Computed values

crystal & method & valence band lineup (film measured from the substrate) [eV] & conduction band lineup (film measured from the substrate) [eV] \\
\hline
tetragonal Cu₂CdGeSe₄(001)/tetragonal Bi₂OS₂(001) interface & r2SCAN+rVV10 with HSE06 band edges & 0.838 & 0.727 \\